According to hybrid DFT (HSE06), a vacancy on the S sublattice (V(S)) in Cd4Te2SeS (space group I-42m) (remark: further charges may be stable) has a transition level above valence band (+2/0) of 1.03 eV and a transition level below conduction band (+2/0) of 0.35 eV.
According to r²SCAN+rVV10, a randomly mixed alloy of Mn0.25Mg0.75Te (space group P63mc) has a volume of 32.9 Å³ per atom.